Calculated properties

Compound & System & Theory & Remark & Result \\
\hline
the reaction CO* → C* + O* on Ru(0001) precovered with 9.8 CO per nm² & 1.02 nm² cell & RPBE//rev-vdW-DF2 & - & activation barrier from the adsorbed reactant 2.75 eV; reverse activation barrier from the separately adsorbed products 1.93 eV; energy of the transition state relative to the gas-phase reactant 1.81 eV; energy of the transition state less that on the clean surface, both relative to the gas 1.04 eV \\
scission of surface-bound CH2OH into surface-bound CH2 and OH on Mo(110) & - & r2SCAN+rVV10//rev-vdW-DF2 & the same calculation in rev-vdW-DF2 missed its lab check & activation barrier from the adsorbed reactant 0.19 eV \\